Computed values

Within r²SCAN, an ordered substitutional alloy with Mn occupying 1/16 of the Mo sites in Mo in Im-3m (Mo<sub>15</sub>Mn (Pm-3m), neutral cell, [100] uniaxial tension with lateral and shear stresses relaxed) is found to have a length of the most stretched Mo–Mo bond at 0% tensile strain of 3.154 Å, a length of the most stretched Mo–Mo bond at 1% tensile strain of 3.189 Å, a length of the most stretched Mo–Mo bond at 2.5% tensile strain of 3.241 Å, a length of the most stretched Mo–Mo bond at 5% tensile strain of 3.327 Å, a length of the most stretched Mo–Mo bond at 7.5% tensile strain of 3.414 Å and a length of the most stretched Mo–Mo bond at 10% tensile strain of 3.500 Å.